Calculated properties

| formula | system | method | remark | local magnetic moment on the Mn atom from Hirshfeld partitioning [Bohr magnetons] | total magnetic moment [Bohr magnetons] |
|---|---|---|---|---|---|
| single Mn atom on freestanding 1T-HfSe2 monolayer with one Se vacancy in the top Se layer | as-landed position, atom supplied from below | r²SCAN+rVV10 | the spin state depends on the k-mesh | 3.27 | 1 |